Computed values

Task: estimate the r2SCAN result for Cu-site Bi in stannite-type copper zinc germanium sulfide (1 out of 10).
Answer: energy of substitution 3.82 eV

Task: estimate the r²SCAN+D3(BJ) result for a two-dimensional (2D) nanosheet of titanium dichloride in C2/m, monoclinic (2 monolayers).
Answer: VBM depth below vacuum 4.75 eV

Q: What does AM05 give for neutral Sb on the As site (next to 1 Ga and 3 In) in GaIn6As2Sb5 in Cm, monoclinic (42-atom cell, chemical potentials of the pure elements) (remark: doubtful: it includes the strain energy of another functional's geometry)?
A: The energy of formation is 0.21 eV.

Q: What does PET-OMAD-S (machine-learned potential) give for LiBaBi in P4/nmm?
A: The G_VRH is 17.46 GPa, the modulus of elasticity (Hill average) is 42.26 GPa, the C11 is 54.55 GPa, the C12 is 9.21 GPa, the C13 is 12.92 GPa and the C33 is 40.77 GPa.

Task: estimate the HSE06 result for the (101) surface of W3Cr2 in P4/mmm (11.9 Å film).
Answer: magnetic moment per atom 0.35 μ_B/atom

Q: What does LDA give for P-site Se (6-fold site) in Zn4KP3 in R-3m, rhombohedral (1 out of 12) (remark: doubtful: it includes the strain energy of another functional's geometry)?
A: The energy of substitution is -0.11 eV.

Q: What does r2SCAN give for neutral Rh on the Mn site in a sheet of Mn3RhTe8 (36-atom cell, chemical potentials of the pure elements) (remark: doubtful: it includes the strain energy of another functional's geometry)?
A: The energy of formation is 0.21 eV.

Task: estimate the HSE06 result for the (0 0 1) surface plane of InIr4Se8 in F-43m, cubic (10.6 Å slab) (remark: doubtful: it includes the strain energy of another functional's geometry).
Answer: γ_surf 0.44 J/m^2

Q: What does PBEsol give for a (11-20) film of PbTe (about 11 Å thick, with Ge for the outermost Pb)?
A: The work function φ is 4.60 eV.

Q: What does PBEsol give for the (1 0 0) surface plane of Fe2ThSi2 in I4/mmm, tetragonal (4.0 Å slab)?
A: The density of states within about 0.2 eV of the Fermi energy is 0.729 states/eV per atom, the spin polarisation in the vicinity of the Fermi level is -14.88 % and the highest spin magnetic moment among all atomic sites is 0.969 μB.

Task: estimate the PET-OMat-S (machine-learned potential) result for the (1 1 0) surface plane of V2Se3 in P-1, triclinic (8.0 Å slab) (remark: not the ground state).
Answer: γ_surf 0.48 J/m^2

Task: estimate the HSE06 result for a neutral missing Pb atom (site 6 of 7) in SnPb7Se3Te5 in P1, triclinic (periodic cell with 32 atoms).
Answer: calculated largest energy gap near the Fermi level 0.614 eV and calculated highest occupied to lowest unoccupied eigenvalue gap 0.000 eV